Compound	Space group	System	Method	Remark	Result
Fe3 Mn1 Ni4	I4/mmm, no. 139	-	PET-OMat-S (machine-learned potential)	-	average volume per atom 11.3 Å³ per atom
CrWCN	P3m1	(11-20) surface, 4.2 Å film	DFT-HSE06	doubtful: it includes the strain energy of another functional's geometry	surface energy σ 2.95 J m⁻²